Simulation summary

Formula	Symmetry	Case	Theory	Remark	Result
MnAu4Al2	I4/mmm	-	r2SCAN	doubtful: it relaxed to a cell whose proportions differ from the given one's by over 8%	density of states within about 0.4 eV of the Fermi level 0.335 states/eV per atom; largest spin moment on one atom 4.042 μB
yttrium copper arsenide (YCu2As2)	P-3m1	neutral Y vacancy (VY), 30-atom cell	r2SCAN	-	density of states within about 0.4 eV of the Fermi level 0.520 states/eV per atom
6R-TaSe2	R3m	Na substituting for Ta (site 1 of 2), 1 in 8	SCAN+rVV10	doubtful: the cells may differ in a second way, such as a distortion that only some of them made, so their differences needn't come from the stated change	density of states within about 0.4 eV of the Fermi level 0.473 states/eV per atom
intermetallic Mg4RhPd2Au	R-3m	-	rMS-RPBEl	-	density of states within about 0.4 eV of the Fermi level 0.359 states/eV per atom
SrIrRh2In4	C2/m	-	vdW-DF2	-	density of states within about 0.4 eV of the Fermi level 0.529 states/eV per atom
Sc3Pd2Ge4	C2/m	-	r2SCAN	-	density of states within about 0.4 eV of the Fermi level 0.370 states/eV per atom
intermetallic Ni9InSn2	P4/mmm	-	SOGGA	-	density of states within about 0.4 eV of the Fermi level 1.066 states/eV per atom; spin polarisation near the Fermi level -8.64 %; largest spin moment on one atom 0.118 μB
intermetallic Hf4FeGa	P4/mcc	Al atom occupying a Ga lattice site (AlGa), 1 in 4	HSE03	-	density of states within about 0.4 eV of the Fermi level 0.734 states/eV per atom
intermetallic RuPt2CuAl2	P-4m2	neutral Cu antisite on the Pt site (CuPt), 24-atom cell	r2SCAN	-	density of states within about 0.4 eV of the Fermi level 0.621 states/eV per atom
intermetallic TiTaRuCo5	Pmm2	-	r2SCAN+rVV10	-	density of states within about 0.4 eV of the Fermi level 1.040 states/eV per atom
L12 Pd3V	-	Ag atom occupying a vanadium lattice site (Ag(V)), 1 in 8	r2SCAN+D3(BJ)-ATM	-	density of states within about 0.4 eV of the Fermi level 0.896 states/eV per atom; spin polarisation near the Fermi level 46.06 %; largest spin moment on one atom 1.774 μB
titanium tungsten molybdenum selenide (Ti2WMoSe8)	Imm2	Sb atom occupying a Se lattice site (SbSe) (site 3 of 4), 1 in 16	r2SCAN+D3(BJ)	-	density of states within about 0.4 eV of the Fermi level 0.322 states/eV per atom